First-principles data

r²SCAN+rVV10 run on GaLaSe2 in R-3m finished: shear modulus = 21 GPa, Young's modulus = 54 GPa
r2SCAN run on Cu2NdLiP2 in P-3m1 finished: shear modulus = 61 GPa, Young's modulus = 150 GPa
r2SCAN run on Ti2O(PO4)2·2H2O in P-1 finished: shear modulus = 28 GPa, Young's modulus = 72 GPa
r2SCAN run on Sr3TeO4Br2 in Amm2 finished: shear modulus = 16 GPa, Young's modulus = 41 GPa
r2SCAN run on VNb5 in C2/m finished: shear modulus = 36 GPa, Young's modulus = 100 GPa
r2SCAN run on Na2W2O7 in Cmc21 finished: shear modulus = 48 GPa, Young's modulus = 122 GPa
r2SCAN run on ZrHfC in C2/m finished: shear modulus = 61 GPa, Young's modulus = 159 GPa
r2SCAN run on Ta3W13 in Amm2 finished: shear modulus = 139 GPa, Young's modulus = 362 GPa